Simulation summary

[ωB97M-V/SMD//B3LYP-D4] third transition state in the aqueous cleavage of the Si-N bond of Si(NH2)3-NH2 (a cluster model of silicon nitride) by F⁻, 1 further explicit water, etchant at 1 mol/L, associative path; at this point: Si-N breaks: Wiberg index of the scissile Si–N bond to the leaving group = 0.15, IAO charge on the central Si atom = 1.81 e, q_IAO(leaving N) = -0.85 e
[ωB97M-V/SMD//B3LYP-D4] sixth transition state in the aqueous cleavage of the Si-N bond of Si(NH2)3-N(SiH3)2 (a cluster model of silicon nitride) by water (helped by H3PO4), 3 further explicit waters, etchant at 1 mol/L, associative path; at this point: H transfer: Wiberg index of the scissile Si–N bond to the leaving group = 0.53, IAO charge on the central Si atom = 1.71 e, q_IAO(leaving N) = -1.21 e